Simulation summary

BeICl (space group Immm) / rev-vdW-DF2 / average volume per atom 29.6 Å3/atom
ScHgSBr (space group Pmmn) / r2SCAN+D4 / net spin moment 0.00 μB/atom
Y2CaH4O2 (space group Imm2) / DFT-r2SCAN / CBM effective mass 0.60 m_0
BaKCl3 (space group P3m1) / DFT-HSE06 / net spin moment 0.00 μB/atom
CsSbAsF7 (space group P1) / PBE0 / net spin moment 0.00 μB/atom
SrCaAs2O7 (space group C2) / r2SCAN+rVV10 / calculated VBM–CBM gap 4.31 eV
barium digermanide (BaGe2) (space group P-3m1) / DFT-PBEsol / phonon-limited resistivity along the most conductive direction at room temperature 35.21 μΩ-cm / electrical resistivity anisotropy ratio (max/min) 2.65 / electron-phonon resistivity at 77 K in the Ziman approximation 7.72 μΩ-cm / phonon-limited (1/ρ)(dρ/dT) at room temperature 0.36 % per K / Drude relaxation time at room temperature 24.2 fs / unscreened plasma energy ħω_p calculated with the PBEsol functional 2.13 eV
YIn2AsSe3 (space group P3m1) / HSE06+D3 / average volume per atom 27.6 Å3/atom
SnNaSb (space group P63mc), temperature: 300 / PET-MAD, anharmonic (SCPH), static frequency at 300 K (on a structure that the potential relaxed and DFT didn't) / lowest static optical phonon frequency at Γ (SCPH, ML potential, 300 K) 8 1/cm
LiTiO4B (space group P3c1) / DFT-r2SCAN / calculated VBM–CBM gap 3.55 eV
vanadium antimonate (VSbO4) (space group P21/m) / DFT-HSE06 / calculated VBM–CBM gap 3.12 eV
CsLuS2 (space group R-3m) / DFT-r2SCAN / ε∞ 4.76